Calculated properties

| crystal | symmetry | case | theory | remark | result | experiment |
|---|---|---|---|---|---|---|
| AlNiRuTi | F-43m | - | r2SCAN | doubtful: the average over energy may be far from the value at the Fermi level itself, and can even change the other way | density of electronic states g(E) within roughly 0.2 eV on either side of the Fermi level 0.718 states/eV per atom | - |
| La2CdPbO4Br2 | Amm2 | - | MACE-MPA-0 (machine-learned potential) | - | heat of formation -2.32 eV atom⁻¹ | - |
| Hg3GeO4 | P1 | - | MN12-SX | - | computed direct band gap 3.115 eV | - |
| Ga2Zn3Pd3Ba3Si | Cm | - | WC | - | density of electronic states g(E) within roughly 0.4 eV on either side of the Fermi level 0.576 states/eV per atom | - |
| BaGeN2 | P4/nmm | - | HSE06 | - | average volume per atom 15.3 Å³/atom | - |
| AlGa2In2Sb5 | Imm2 | - | r2SCAN | - | ρ 5.315 g/cc; average nearest-neighbor distance 2.693 Å; a 4.460 Å; b-axis length 22.34 Å; c lattice constant 6.303 Å; avg. NN distance at the Sb site (4 neighbors) 2.734 Å | - |
| Ag3PS4 | P-43m | (111)-plane biaxial strain: +1.5%, cell clamped out of plane | PBEsol | without LO-TO splitting | highest optical phonon frequency at Γ 450 1/cm | - |
| Cu2PbSrAs2 | P-3m1 | - | HSE06 | - | average volume per atom 22.1 Å³/atom | - |
| TiZrHf2N4 | P4mm | - | PBEsol | - | frequency of the lowest Γ-point optical mode (negative values denote imaginary frequencies) 115.1 1/cm | - |
| IrTi2B2 | P4/mbm | - | HSE06 | doubtful: it includes the strain energy of another functional's geometry | heat of formation -1.09 eV atom⁻¹ | - |
| NiIn2 | Fm-3m | - | LDA | doubtful: the k-mesh, or the interpolation on it, may be too coarse | density of electronic states g(E) within roughly 0.4 eV on either side of the Fermi level 0.383 states/eV per atom | - |
| ZnCdMg2O4 | R-3m | - | MACE-MPA-0 (machine-learned potential) | - | incompressibility 146 GPa | - |
| Zn2Hg2SeTe3 | P-4m2 | - | PBEsol | - | elastic stiffness coefficient c44 25.02 GPa; Poisson's ratio (Voigt–Reuss–Hill average) 0.336; polycrystalline P-wave velocity 3.221 km/s; polycrystalline transverse sound velocity 1.601 km/s; Debye temperature from elastic wave velocities 172.9 K | - |
| foordite (Nb2SnO6) | - | - | mBEEF | - | computed direct band gap 2.227 eV | - |
| Zr2SSeTe2 | P3m1 | uniaxial [11-20] strain of +0.8% | optB88-vdW | - | density of electronic states g(E) within roughly 0.2 eV on either side of the Fermi level 0.524 states/eV per atom; strain energy per atom 0.231 meV per atom; σ (uniaxial, tension positive) 0.415 GPa | - |
| Y2O3 | R-3c | - | HSE06 | - | computed bandgap energy 6.05 eV | Y2O3 (Ia-3): band gap = 5.6 eV (approximate) |
| SnAgPt2 | Fm-3m | - | WC | - | density of electronic states g(E) within roughly 0.2 eV on either side of the Fermi level 0.418 states/eV per atom; Fermi-surface average of vF 8.924 10⁵ m/s | - |
| VK3O4 | Imm2 | - | HSE06 | without LO-TO splitting | highest optical phonon frequency at Γ 892 1/cm | - |
| ZnNi3Si2 | P6/mmm | - | AM05 | - | density of electronic states g(E) within roughly 0.2 eV on either side of the Fermi level 0.454 states/eV per atom | - |
| Si2CSn | Fmm2 | ε_biax = -1.5% in the (010) plane | HISS | - | average volume per atom 17.8 Å³/atom | - |
| Au6PdCd | I4/mmm | - | HSE06 | - | average volume per atom 17.4 Å³/atom | - |
| CsSn4Bi3 | P4/mmm | - | PET-MAD-S 1.6 (machine-learned potential) | doubtful: it relaxed to a cell whose proportions differ from the given one's by over 8%; without LO-TO splitting | highest optical phonon frequency at Γ 145 1/cm | - |
| MgLiNaTe2 | P3m1 | - | PET-OMat-S (machine-learned potential) | - | Hill-averaged shear modulus GH 10.88 GPa; VRH-averaged elastic modulus E 28.12 GPa; elastic stiffness coefficient c11 46.88 GPa; elastic stiffness coefficient c12 19.81 GPa; elastic stiffness coefficient c13 11.59 GPa; elastic stiffness coefficient c33 30.87 GPa | - |
| GaMn | P2_13 | - | PET-OMat-S (machine-learned potential) | without LO-TO splitting | highest optical phonon frequency at Γ 263 1/cm | - |
| AuLiZr2 | P4/mmm | - | PBEsol | - | computed bandgap energy 0.00 eV | - |
| TiMo3C2Ge2 | P3m1 | lattice parameters set to Nb3TiC2Ge2 values | rev-vdW-DF2 | doubtful | density of electronic states g(E) within roughly 0.2 eV on either side of the Fermi level 0.458 states/eV per atom | - |
| MgCd2HgS4 | Pm | +1.2% uniaxial strain along [001] | PBEsol | - | strain energy per atom 0.518 meV per atom; σ (uniaxial, tension positive) 0.576 GPa | - |
| AlGaCu2Zr2 | P-6m2 | - | MACE-MPA-0 (machine-learned potential) | - | frequency of the lowest Γ-point optical mode (negative values denote imaginary frequencies) -52.46 1/cm | - |
| InLaNa2Te4 | P2/m | - | PBEsol | - | frequency of the lowest Γ-point optical mode (negative values denote imaginary frequencies) 26.42 1/cm | - |
| RbInSe | Cmcm | - | r2SCAN | doubtful: so small a gap may close between the k-points | computed bandgap energy 0.08 eV | - |
| TcBa2H7 | Cm | - | HISS+SOC | without LO-TO splitting | highest optical phonon frequency at Γ 1986 1/cm | - |
| NiZr3N | Cmcm | - | PET-OMat-S (machine-learned potential) | without LO-TO splitting | highest optical phonon frequency at Γ 478 1/cm | - |